At the r2SCAN+U level, CuCrO2 in P63/mmc shows a shear modulus of 61 GPa and a Young's modulus of 164 GPa. At the DFT-r2SCAN level, SrIr2P2 in P3221 shows a magnetic moment of 0.00 μB/atom.